compound	symmetry	case	theory	remark	energy relative to the ferromagnetic start [meV per Mn atom]
MgMn₆Sn₆	P6/mmm	ISPIN = 1	r2SCAN meta-GGA	doubtful: it includes the strain energy of another functional's geometry	1017
LiMnSnO4	Pmc21	no spin	PW91	doubtful: it includes the strain energy of another functional's geometry	1153
half-Heusler MnPdSb	-	opposite spins on successive (111) layers	AM05	doubtful: it includes the strain energy of another functional's geometry	170.2
K₂MnPI	Ima2	ISPIN = 1	GGA-PBE	-	1144
YMn₂GeC	Cmcm	ISPIN = 1	DFT-LDA	doubtful: it includes the strain energy of another functional's geometry	-0.07
ScMn₆Sn₆	P6/mmm	opposite spins on successive (101̄1) layers	optB86b-vdW	doubtful: it includes the strain energy of another functional's geometry	158.3
BaMnF₄	Cmc2₁	ISPIN = 1	LDA+U	doubtful: it includes the strain energy of another functional's geometry	4086
BaYMn₂O₅	P4/mmm	ISPIN = 1	DFT-LDA	doubtful: it includes the strain energy of another functional's geometry	661.0
Mn2SeSO8	Amm2	no spin	rSCAN	doubtful: it includes the strain energy of another functional's geometry	2467
Na2Mn2PAs	P4mm	spins alternating (110) planes	AM05	doubtful: it includes the strain energy of another functional's geometry	88.80
MnPtAs	P-62m	no spin	GGA-PBE	-	1177
InScMn₂O₆	P3̄m1	opposite spins on successive (0001) layers	optB88-vdW	doubtful: it includes the strain energy of another functional's geometry	-1.22
MnPd2Sb	P4/mmm	no spin	rSCAN	-	2269
MnAlF5	Cmcm	spins alternating (001) planes	DFT-LDA	doubtful: it includes the strain energy of another functional's geometry	-0.56
Mn₆AlGaC₂	Fm3̄m	ISPIN = 1	WC	doubtful: it includes the strain energy of another functional's geometry	130.5
MnPtGe	P6₃/mmc	ISPIN = 1	GGA-PBE	-	964.7
ZnMnSeTe	R-3m	spins alternating (0001) planes	GGA-PBEsol	doubtful	-58.20
D023 MnPd3	I4/mmm	spins alternating (100) planes	PW91	doubtful: it includes the strain energy of another functional's geometry	-62.73
BaSrMn₂O₆	P6̄m2	ISPIN = 1	GGA-PBE	doubtful: it includes the strain energy of another functional's geometry	881.9
BaMnS₃	P6₃/mmc	ISPIN = 1	GGA-PBEsol	doubtful: it includes the strain energy of another functional's geometry	595.7
MnSbSe₂I	C2/m	ISPIN = 1	WC	doubtful: it includes the strain energy of another functional's geometry	909.3
Mn2HgS3	Imm2	spins alternating (001) planes	DFT-LDA	doubtful: it includes the strain energy of another functional's geometry	-279.6
BiMn₂SbO₆	R3	ISPIN = 1	GGA-PBE	doubtful: it includes the strain energy of another functional's geometry	1290
Na₅MnO₅	C2/c	ISPIN = 1	r2SCAN meta-GGA	doubtful: it includes the strain energy of another functional's geometry	1412